First-principles data

DD-PBE0 on HSE06 geometries gives the complex formed by a Sr-on-Zr substitution and a Ta-on-Zr substitution in monoclinic ZrO₂ (charge -2, spin 1/2, about C1 symmetry, nucleus: Zr with 7 O at 1.99 to 2.32 Å, 3.92 Å from the atom with the most spin) (remark: hardly checked against measurements for such a metal; the isotropic part is numerically unsure by about 3 MHz; the isotropic part lacks core polarization) a ⁹¹Zr isotropic hyperfine coupling constant of 6.84 MHz.